- pristine GaN (10-10) facet, surface Ga atom (bonded to 3 N, and to O of the adsorbate; 0.1 Å below the adsorbate-free surface's top heavy atom; one of 5 alike) beside reacted W(CO)6 (split into C6O5W (on Ga and N) and O (on Ga)), coverage 1.01 × 10¹⁴ cm⁻²: r2SCAN+rVV10 (remark: other products may be lower) shortest Ga-N bond distance 1.84 Å, Ga-N bond length (max) 1.92 Å, bond length between surface Ga and adsorbate O 2.14 Å